DFT results

In experiments on VO (rock-salt, Fm-3m), the density is 5.758 g/cm³ (287 K). At the r2SCAN+U level, vanadium monoxide (P-6m2) shows a density of 5.53 g/cm³. According to r2SCAN, Mn6Ir2N (P4/mmm) (remark: the magnetic order is undecided) has a net moment of 0.0 μB/atom.